DFT results

A B atom (bonded to 3 H, and to O of the surface) of intact adsorbed BH3 on HfO₂ (amorphous, 6.7 surface OH per nm²) (coverage 0.84 per nm²) was studied in r2SCAN+rVV10 (remark: one small patch, and a learned potential made the glass), where its smallest bonded B–H distance equals 1.21 Å, its largest bonded B–H distance equals 1.25 Å, its distance from adsorbate B to the bonded surface O atom equals 1.51 Å and its height z (z = 0 at the top heavy atom of the adsorbate-free surface) equals -2.1 Å. Within r2SCAN+rVV10, a B atom (in BH2; bonded to 2 H, and to 3 Al of the surface) of the adsorbed product of the step BH3 → BH2* + H* on clean (111) surface of aluminum (coverage 0.91 per nm²) (remark: the product may have lower forms) is found to have a smallest bonded B–H distance of 1.20 Å, a largest bonded B–H distance of 1.24 Å, a distance from B to the nearest surface Al atom of 2.15 Å, a longest B–Al bond length to the surface of 2.18 Å and a height z (z = 0 at the top heavy atom of the adsorbate-free surface) of 1.4 Å.